crystal  space group  system  theory  result  lab value
TcCrF₆  R-3, No. 148  -  r2SCAN+U  density 4.43 g/cm³; energy above competing phases 40 meV/atom; states at Fermi level 0.06 per eV per atom  -
CuKTe  P6₃/mmc, No. 194  -  DFT (r2SCAN)  density 4.45 g/cm³; energy above competing phases -4 meV/atom; cohesive energy 3.04 eV/atom  -
MnNa₂Te₂  Ibam, No. 72  -  DFT (r2SCAN)  density 4.02 g/cm³; energy above competing phases -31 meV/atom; cohesive energy 2.94 eV/atom  -
Na2In2GeS6  I-42d  -  r2SCAN+rVV10  density 3.14 g/cm³; energy above competing phases 48 meV/atom; cohesive energy 3.61 eV/atom  Na2In2GeS6 (monoclinic, Cc): density = 3.256 g/cm³ (from X-ray cell)
sinhalite (AlMgBO₄)  -  -  DFT (r2SCAN)  density 3.46 g/cm³; energy above competing phases -12 meV/atom; cohesive energy 6.29 eV/atom  density = 3.46 g/cm³ (sinhalite, single crystal)
Co₂WHf₃  P4/mmm, No. 123  -  DFT (r2SCAN)  density 13.83 g/cm³; energy above competing phases 122 meV/atom; cohesive energy 6.28 eV/atom; states at Fermi level 0.65 per eV per atom  -
Zn₄Sm₃Li₉  P4/mmm, No. 123  -  DFT (PBEsol)  density 3.92 g/cm³; states at Fermi level 0.66 per eV per atom  -
VSr₂N₃  C2/c, No. 15  -  DFT (r2SCAN)  density 4.62 g/cm³; energy above competing phases -206 meV/atom; cohesive energy 5.13 eV/atom  -
NbB₆  Pm-3m, No. 221  without spin polarization  DFT (PBE)  density 3.96 g/cm³; cohesive energy 5.94 eV/atom; states at Fermi level 0.83 per eV per atom  -
Sn₃Zr₃Sc₂  P6₃/mcm, No. 193  -  DFT (r2SCAN)  density 6.60 g/cm³; cohesive energy 5.02 eV/atom; states at Fermi level 0.44 per eV per atom  -
GaCd₃Sb₃  P4₂/ncm, No. 138  -  r2SCAN+rVV10  density 6.10 g/cm³; energy above competing phases 126 meV/atom; cohesive energy 2.18 eV/atom; states at Fermi level 0.19 per eV per atom  -
PdHgCs₂Cl₆  P4/mmm, No. 123  -  r2SCAN+rVV10  density 4.80 g/cm³; energy above competing phases 23 meV/atom; cohesive energy 2.92 eV/atom  -
Fe₈N₇  R-3m, No. 166  -  DFT (r2SCAN)  density 5.48 g/cm³; energy above competing phases 139 meV/atom; cohesive energy 4.73 eV/atom; states at Fermi level 0.32 per eV per atom  -
CrCu₆O₈  Fm-3m, No. 225  -  r2SCAN+U  density 5.11 g/cm³; energy above competing phases 90 meV/atom  -
CoCuO₂ delafossite  -  -  DFT (r2SCAN)  density 6.56 g/cm³; energy above competing phases -60 meV/atom; cohesive energy 4.69 eV/atom  -
Eu₂PbI₆  R-3m, No. 166  -  r2SCAN+rVV10  density 5.44 g/cm³; energy above competing phases 8 meV/atom; cohesive energy 3.32 eV/atom  -
Be₂NiMnP  P4/nmm, No. 129  -  r2SCAN+rVV10  density 5.13 g/cm³; energy above competing phases 107 meV/atom; cohesive energy 4.28 eV/atom; states at Fermi level 0.19 per eV per atom  -
Na2CrCl4  P21/c  -  r2SCAN+rVV10  density 2.60 g/cm³; energy above competing phases 7 meV/atom; cohesive energy 3.45 eV/atom  -
alpha-beryllium nitride  -  -  r2SCAN+rVV10  density 2.75 g/cm³; energy above competing phases -1242 meV/atom; cohesive energy 5.51 eV/atom  density = 2.7 g/cm³ (α, cubic, theoretical density)
MnCa₂Te₃  P-3m1, No. 164  -  DFT (r2SCAN)  density 4.79 g/cm³; energy above competing phases 57 meV/atom; cohesive energy 3.79 eV/atom  -
V₂SnO₅  Pmmn, No. 59  -  r2SCAN+rVV10  density 5.04 g/cm³; energy above competing phases 97 meV/atom; cohesive energy 5.77 eV/atom  -
LaVO₃ (lanthanum vanadite)  Pnma, No. 62  -  r2SCAN+U  density 6.50 g/cm³; energy above competing phases -64 meV/atom  -
BiKO₂  C2/c, No. 15  -  DFT (r2SCAN)  density 6.09 g/cm³; energy above competing phases -51 meV/atom; cohesive energy 3.68 eV/atom  -
K2NiF4-type CoLa₂O₄  -  -  r2SCAN+U  density 6.94 g/cm³; energy above competing phases 26 meV/atom  -